Simulation summary

self-trapped holes (a peroxide at charge +2) in amorphous In-Zn oxide (In:Zn = 1:3), on atoms within a few Å of an O site at the top of the valence band, originally bonded to Zn at 1.93 Å, Zn at 2.03 Å, In at 2.09 Å by DFT (r2SCAN) (remark: a learned potential made the glass; not checked against measurements, and a related check on crystals missed; one site in one model) -> transition level below conduction band (+2/0) 0.62 eV, transition level above valence band (+2/0) 0.22 eV